When K3CeAs2S8 [P2_1/c, No. 14] (with the lattice vectors of K3CeP2S8) is calculated with HSEsol, the maximum local spin moment is 0.968 μ_B.
When the Pt-Ir-Cu-Al compound Pt3Ir2CuAl6 [Cmmm, No. 65] is calculated with PET-OMat-S (machine-learned potential), the bulk modulus B0 is 182 GPa.
We ran HSE06 hybrid DFT on the Fe-Co-Ni compound Fe3Co2Ni7 [C2, No. 5] (+2% biaxial strain in (001), no Poisson relaxation) and found that its computed band gap Eg is 0.00 eV.
We ran GGA-PBEsol on layered LiNiO2 [R-3m] (at 2 GPa) and found that its net spin moment is 0.25 Bohr magnetons per atom.
We ran GGA-PBEsol on NaLu2NbO6 (sodium lutetium niobium oxide) [P2_1/c, No. 14] (remark: without LO-TO splitting) and found that its top zone-centre optical mode is 738 cm^-1.
We ran r2SCAN meta-GGA on ordered V3Te0.5Se0.5 [P3, No. 143] and found that its DOS within ~0.4 eV of EF is 0.599 states/eV per atom.
We ran r2SCAN meta-GGA on BeHg3S4 (beryllium mercury sulfide) [P-43m, No. 215] and found that its directionally averaged hole effective mass (harmonic mean) is 0.886 m_e, its Hill-averaged shear modulus GH is 22.60 GPa, its E_VRH is 60.94 GPa, its elastic stiffness coefficient c11 is 85.39 GPa and its elastic stiffness coefficient c12 is 57.54 GPa.
When YCrCo6 [P4/mmm] is calculated with PBEsol+DMFT, the maximum dynamically screened moment of a d shell in the paramagnetic state is 0.452 μ_B, the largest instantaneous d-shell magnetic moment is 2.058 μ_B and the quasiparticle mass enhancement factor m*/mb is 1.726.